Simulation summary

A neutral vacancy on the Nb sublattice (VNb) (site 1 of 2) in CaZrNb2O8 [C2, #5] (24-atom supercell) was studied in MS2, where its net magnetic moment of the simulation cell (spin only) equals 5 Bohr magnetons and its max. atomic spin moment m_s equals 0.889 Bohr magnetons.
Within PBE+D3, the (11-20) surface of ZnSnCTe [R3m] (7.6 Å film) is found to have an IP of 4.78 eV.
Within GGA-PBE, a neutral vacancy on the Ga sublattice (VGa) in GaSb (gallium(III) antimonide) [P3m1, #156] (36-atom cell, Ga-rich growth conditions) (remark: doubtful) is found to have a formation enthalpy of 1.90 eV.
Within MACE-MPA-0 (machine-learned potential), W replacing Ta (WTa) in ordered Ta0.5Nb0.5Ru [P4/mmm, #123] (1/8 substitution) is found to have a ΔE_sub of 0.83 eV.
The (11-20) surface plane of Cd2HgS2Te [P3m1, #156] (8.6-Å-thick slab) was studied in HSEsol, where its E_vac − E_CBM equals 4.21 eV.
Within GGA-PBEsol, Al2InGa3As4N2 [Cm] is found to have a mean interatomic distance between arsenic and its 4 nearest neighbouring atoms of 2.473 angstrom and a mean interatomic distance between nitrogen and its 4 nearest neighbouring atoms of 2.016 angstrom.
The (11-20) surface plane of Ba2CaF6 [P-3m1, #164] (8.5-Å-thick slab) was studied in GGA-PBEsol, where its mean nearest-neighbor separation equals 2.410 angstrom, its film thickness t from the outermost nuclear positions equals 6.447 angstrom and its minimum nearest-neighbour distance equals 2.236 angstrom.
Within r²SCAN, α-PbO2-type silicon(IV) oxide (remark: doubtful: it includes the strain energy of another functional's geometry) is found to have a formation energy from the elements of -2.86 eV per atom. When SiO2 (phase not stated) is measured, the formation enthalpy is -911 kJ/mol.
La4AsN3 [Pm-3m, #221] was studied in MACE-MPA-0 (machine-learned potential), where its G_Hill equals 55.86 GPa, its modulus of elasticity (Hill average) equals 140.4 GPa, its Γ-point frequency of the computational cell's topmost phonon branch equals 257.5 cm^-1, its ν (Hill average) equals 0.256, its longitudinal sound speed in the polycrystalline material equals 5.129 km s⁻¹ and its v_t (polycrystal) equals 2.936 km s⁻¹.
A neutral vacancy on the Mg sublattice (VMg) (site 3 of 3) in ordered Mg0.5Zn0.5O [P3m1, #156] (36-atom supercell) was studied in vdW-DF, where its net magnetic moment of the simulation cell (spin only) equals 1.948 Bohr magnetons and its max. atomic spin moment m_s equals 0.408 Bohr magnetons.
Within rev-vdW-DF2, a two-dimensional crystal of ZrSnS2Se2 [Pm, #6] (1L) is found to have a DOS near E_F (about ±0.2 eV) of 0.185 states/eV per atom.
Within PET-OMat-S+D3(BJ) (machine-learned potential), LiGaS2 (lithium gallium disulfide) [R3m, #160] is found to have a G_Hill of 18.43 GPa, a modulus of elasticity (Hill average) of 48.70 GPa, a C11 of 89.27 GPa, a C12 of 40.26 GPa, a C13 of 22.70 GPa and a C33 of 67.95 GPa.
Within r²SCAN, the (010) surface plane of AgCuAl [Imm2, #44] (4.8-Å-thick slab) is found to have a calculated E_gap of 0.00 eV.
Within GGA-PBEsol, the (001) surface of MnP-type PdGe [Pnma] (12.4 Å film) is found to have a surface energy per unit area of 1.44 J m⁻².
Cl replacing Se (ClSe) in PbSnSSe [P3m1, #156] (1/9 substitution) was studied in LDA (remark: doubtful: it includes the strain energy of another functional's geometry), where its ΔE_sub equals -0.90 eV.
The (010) surface plane of Ga2AlAs3 [Imm2, #44] (12.1-Å-thick slab) was studied in r²SCAN, where its E_vac − E_CBM equals 4.19 eV.
Mg3AsP [Cmme, #67] was studied in GGA-PBEsol (remark: doubtful), where its average electronic part of the relative permittivity equals 9.134 and its orientationally averaged refractive index in the long-wavelength limit equals 3.022.
ordered Ga1.5Al0.5S3 [R3, #146] was studied in r²SCAN, where its volume equals 17.9 Å³ per atom.
Within SevenNet-l3i5 (machine-learned potential), Ge13Si [R3m] is found to have a C44 of 27.25 GPa, a ν (Hill average) of 0.304 and a Vickers hardness (empirical model) of 4.347 GPa.
The (101) surface plane of KFe2As2 [I4/mmm, #139] (7.2-Å-thick slab) was studied in GGA-PBE, where its magnetic moment per atom equals 0.66 μB/atom.
Within GGA-PBE, a neutral vacancy on the Al sublattice (VAl) (next to 3 P and 1 Sb) in Al3PAsSb [P3m1, #156] (supercell size: 24 atoms, reference: pure elements) (remark: doubtful) is found to have a formation enthalpy of 3.37 eV.
A neutral vacancy on the Mg sublattice (VMg) in MgSiO3 (magnesium metasilicate) [R3c, #161] (40-atom supercell) was studied in PBE0, where its calculated max. energy gap near E_F equals 6.285 eV, its calculated energy separation between the highest filled and lowest empty states equals 0.905 eV, its net magnetic moment of the simulation cell (spin only) equals 2 Bohr magnetons and its max. atomic spin moment m_s equals 0.298 Bohr magnetons. In the lab, undoped MgSiO3 (enstatite, Pbca) shows a band gap of 8.8 eV (300 K, normal-incidence specular reflectance).
The (100) surface plane of TiSi (titanium monosilicide) [Cmmm, #65] (3.6-Å-thick slab) was studied in r2SCAN+rVV10, where its calculated E_gap equals 0.00 eV. Experimentally, bulk TiSi (Pnma) has a band gap of 0 eV (metallic, no gap).
Within PBE+D3(BJ), a sheet of TiRhCl6 [C2] (1 layer) (remark: doubtful: the cell's symmetry or starting geometry may have kept it from a lower structure) is found to have an E_vac − E_CBM of 5.17 eV.
The (010) surface plane of Ge2Sb2Te5 (GST225) [Cm, #8] (6.1-Å-thick slab) was studied in GGA-PBE, where its mean nearest-neighbor separation equals 2.767 angstrom, its film thickness t from the outermost nuclear positions equals 3.602 angstrom and its minimum nearest-neighbour distance equals 2.713 angstrom.
Mo2S3Se [P21/m] was studied in LDA (remark: doubtful), where its CBM effective mass equals 0.59 m_0.
Within r2SCAN+D3(BJ), ZrSnSSe3 [P3m1, #156] is found to have a lattice constant a of 3.775 angstrom and a length of lattice vector c of 12.26 angstrom.
Within PBE+D3(BJ), a two-dimensional crystal of rhombohedral moly disulfide (2-layer) is found to have a mean nearest-neighbor separation of 2.400 angstrom, a vertical height h between the lowest and highest atoms of 9.157 angstrom and a mean spacing of neighbouring layers of 6.025 angstrom.
A neutral Zr vacancy in HfZrO4 [P-4m2] (24-atom cell) was studied in GGA-PBEsol, where its net magnetic moment of the simulation cell (spin only) equals 4 Bohr magnetons.
Within PET-MAD-S 1.6 (machine-learned potential), As substituting for S (site 4 of 5) in Zn6S5Se [P3m1] (1 in 15) is found to have a ΔE_sub of 2.50 eV.
Within PBE+rVV10L, ordered W0.5Mo0.5N [P-3m1, #164] is found to have a calculated E_gap of 0.00 eV.
Within r2SCAN+rVV10, Cl substituting for O (next to 2 Si and 1 Zn) in ZnSiO3 [C2/m] (1 in 18) is found to have a calculated max. energy gap near E_F of 2.935 eV and a calculated energy separation between the highest filled and lowest empty states of 0.000 eV.